DFT results

| Crystal | Functional | Ag height above the topmost atoms of the clean surface [Å] | off-centre displacement of the silver atom [Å] | d_min(Ag–Al) [Å] | d_min(Ag–Ru) [Å] | QTAIM charge of Ag [e] | Maximum host-atom displacement [Å] |
|---|---|---|---|---|---|---|---|
| Ag substituting for one Ru atom at a depth of 2.1 Å in Al/Ru-terminated RuAl(110) | rev-vdW-DF2 | -2.10 | 0.01 | 2.66 | 2.91 | -0.91 | 0.17 |